With strained cells' stresses (r²SCAN+rVV10), we obtain for HgCd2SeS2 (space group Cmc21) a longitudinal modulus C<sub>L</sub> as entered in AMSET of 79 GPa.
With strained cells' stresses (r²SCAN+rVV10), we obtain for Ag<sub>2</sub>CdSiTe<sub>3</sub>S (space group Cm) a longitudinal modulus C<sub>L</sub> as entered in AMSET of 66 GPa.
Calculations on Bi<sub>2</sub>Se<sub>2</sub>S (space group Pnma) with strained cells' stresses (r²SCAN+rVV10) yield a longitudinal modulus C<sub>L</sub> as entered in AMSET of 57 GPa.
Calculations on ordered SnAs<sub>1.5</sub>P<sub>0.5</sub> (space group Pbam) with strained cells' stresses (r²SCAN+rVV10) yield a longitudinal modulus C<sub>L</sub> as entered in AMSET of 47 GPa.
Calculations on ScInSe<sub>2</sub> (space group R-3m) (temperature: 600, bands: hse06, carriers: electrons, doping: 19) with strained cells' stresses (r²SCAN+rVV10) yield a longitudinal modulus C<sub>L</sub> as entered in AMSET of 86 GPa.
Calculations on Lu3Au3Sb4 (space group I-43d) (temperature: 600, bands: hse06, carriers: holes, doping: 19) with strained cells' stresses (r²SCAN+rVV10) yield a longitudinal modulus C<sub>L</sub> as entered in AMSET of 154 GPa.
With strained cells' stresses (r²SCAN+rVV10), we obtain for SrPb<sub>4</sub>Se<sub>5</sub> (space group I4/m) (temperature: 600, bands: hse06, carriers: holes, doping: 19) a longitudinal modulus C<sub>L</sub> as entered in AMSET of 91 GPa.
With strained cells' stresses (r²SCAN+rVV10), we obtain for MgSb2 (space group I4122) (temperature: 600, bands: hse06, carriers: electrons, doping: 19) a longitudinal modulus C<sub>L</sub> as entered in AMSET of 53 GPa.
Calculations on Cd<sub>4</sub>BeSe<sub>5</sub> (space group I-4) with strained cells' stresses (r²SCAN+rVV10) yield a longitudinal modulus C<sub>L</sub> as entered in AMSET of 84 GPa.
With strained cells' stresses (r²SCAN+rVV10), we obtain for indium sesquiselenide (In<sub>2</sub>Se<sub>3</sub>) (space group P2<sub>1</sub>) (temperature: 600, bands: hse06, carriers: electrons, doping: 19) a longitudinal modulus C<sub>L</sub> as entered in AMSET of 54 GPa.
Calculations on Na<sub>6</sub>LaBi<sub>3</sub> (space group R-3m) (temperature: 900, bands: hse06, carriers: electrons, doping: 19) with strained cells' stresses (r²SCAN) yield a longitudinal modulus C<sub>L</sub> as entered in AMSET of 51 GPa.
Calculations on BiCdI2 (space group P-3m1) (temperature: 600, bands: hse06, carriers: electrons, doping: 19) with strained cells' stresses (r²SCAN+rVV10) yield a longitudinal modulus C<sub>L</sub> as entered in AMSET of 32 GPa.
Calculations on beryllium arsenide (Be<sub>3</sub>As<sub>2</sub>) (space group P4<sub>2</sub>/nmc) (temperature: 900, bands: hse06, carriers: holes, doping: 19) with strained cells' stresses (r²SCAN) yield a longitudinal modulus C<sub>L</sub> as entered in AMSET of 169 GPa.
With strained cells' stresses (r²SCAN), we obtain for palladium dibromide (PdBr<sub>2</sub>) (space group Pnma) a longitudinal modulus C<sub>L</sub> as entered in AMSET of 14 GPa.
Calculations on PdAsSe (space group Pbcn) (temperature: 600, bands: hse06, carriers: electrons, doping: 19) with strained cells' stresses (r²SCAN+rVV10) yield a longitudinal modulus C<sub>L</sub> as entered in AMSET of 96 GPa.
Calculations on ordered W<sub>0.5</sub>Mo<sub>0.5</sub>S<sub>2</sub> (space group Pmma) (temperature: 300, carriers: electrons, doping: 19) with strained cells' stresses (r²SCAN+rVV10) yield a longitudinal modulus C<sub>L</sub> as entered in AMSET of 114 GPa.